crystal; symmetry; case; theory; remark; mean electron mass [m_e]
trigonal Hf₄SnS₉Se; P3m1, no. 156; under an applied pressure of 4 GPa; HSE06+D3; -; 0.50
cubic Cs₂KYBr₆; Fm-3m, no. 225; -; PBEsol; doubtful: the result may have an error that comes from the set-up or the analysis; 0.74
monoclinic FeSbSe; P2₁/c, no. 14; (001) in-plane biaxial strain of +1.2%; r2SCAN; doubtful; 1.88
orthorhombic Pb₂ZrTiO₆ (PZT 50/50); Pmm2, no. 25; biaxially strained by +1.5% in the (001) plane, cell otherwise fixed; PBEsol; doubtful; 1.08
orthorhombic CTe₂ (carbon ditelluride); Pbcn, no. 60; under an applied pressure of 1 GPa; LDA; -; 0.53
trigonal Li₂AgF₃; P-3m1, no. 164; -; HSE06; -; 1.13
tetragonal Mg₂CdZnTe₄; I-42m, no. 121; (001) in-plane biaxial strain of +2%; r2SCAN; -; 0.16
rhombohedral Tl₃TeO₃F₃; R3, no. 146; -; r2SCAN; -; 0.77
tetragonal SnHg₃Se₄; I-42m, no. 121; -; MS-PBEl; doubtful: the gap is so narrow that the bands may be inverted; 0.24
monoclinic Sn₈TeS₇; Cm, no. 8; -; rev-vdW-DF2; -; 0.24
monoclinic In₂S₃ (indium(III) sulfide); Cc, no. 9; uniaxial strain ε = -3% along [010]; mBEEF; -; 0.28
monoclinic Ag₂TiS₃; Cc, no. 9; -; r2SCAN; doubtful; 1.64